Simulation summary

Within OFR2, FeC2N2Se2 in C2/m (remark: not the ground state; doubtful: it includes the strain energy of another functional's geometry) is found to have a formation energy per atom of 0.29 eV/atom.
Zn2IBr3 in P-4m2 was studied in MACE-MPA-0 (machine-learned potential), where its formation energy per atom equals -0.38 eV/atom.
BePb2SSe2 in P-3m1 was studied in HSE06 (remark: doubtful: it includes the strain energy of another functional's geometry), where its formation energy per atom equals -0.39 eV/atom.
Within HSE06, Pd3Al2 in I4/mmm (remark: doubtful: it includes the strain energy of another functional's geometry) is found to have a formation energy per atom of -1.02 eV/atom.
ZrVSn in P4/nmm was studied in PBEsol, where its formation energy per atom equals -0.35 eV/atom.
Within r²SCAN, Ni2ZnGe in Fm-3m is found to have a formation energy per atom of -0.21 eV/atom.
Measurements on NbGe2 (P6222) find a formation enthalpy of -20.8 kcal/mol (298 K). Within SCAN, NbGe2 in I4/mmm is found to have a formation energy per atom of -0.35 eV/atom.
Within PET-OMAD-S+D3(BJ) (machine-learned potential), ZnGa2Se4 in P-42m is found to have a formation energy per atom of -0.57 eV/atom.
TiW2Mo2C5 in P3m1 was studied in MACE-MPA-0 (machine-learned potential), where its formation energy per atom equals -0.15 eV/atom.
Hf4N2AsTe in P-6m2 was studied in BEEF-vdW, where its formation energy per atom equals -1.07 eV/atom.
Within r²SCAN, Ba2NCl in R-3m is found to have a formation energy per atom of -1.60 eV/atom.
Within SG4, Ag2SnF6 in P-31m is found to have a formation energy per atom of -1.74 eV/atom.
FrAgF5 in C2/m was studied in r²SCAN+SOC (remark: doubtful: it includes the strain energy of another functional's geometry), where its formation energy per atom equals -1.68 eV/atom.
MgNi2Al in P4/mmm was studied in BEEF-vdW, where its formation energy per atom equals -0.42 eV/atom.
Within MS-PBEl, TiTaW2Mo4 in R-3m (remark: doubtful: it includes the strain energy of another functional's geometry) is found to have a formation energy per atom of -0.14 eV/atom.
Within SevenNet-l3i5 (machine-learned potential), Sr2GaSn in Amm2 is found to have a formation energy per atom of -0.58 eV/atom.
CrGe4 in Im-3m was studied in r²SCAN, where its formation energy per atom equals 0.29 eV/atom.
Cu2PS4 in I-42m was studied in PBEsol, where its formation energy per atom equals -0.29 eV/atom.
Within SOGGA11, Ti2IrNi3 in R-3m is found to have a formation energy per atom of -0.47 eV/atom.
Within PBEsol, HgTlBiSnBr4 in Cm (remark: doubtful: it relaxed to a cell whose proportions differ from the given one's by over 8%) is found to have a formation energy per atom of -0.61 eV/atom.
Within rSCAN, MgMoRu2 in P4/mmm (remark: doubtful: it includes the strain energy of another functional's geometry) is found to have a formation energy per atom of -0.07 eV/atom.
Mn2VAl3 in P4/mmm was studied in HSE06 (remark: doubtful), where its formation energy per atom equals -0.20 eV/atom.
V3MoSi2 in Cmmm was studied in mBEEF (remark: doubtful: it includes the strain energy of another functional's geometry), where its formation energy per atom equals -0.31 eV/atom.
Within rMS-RPBEl, PbSiGe6 in I-4 (remark: doubtful: it includes the strain energy of another functional's geometry) is found to have a formation energy per atom of 0.11 eV/atom.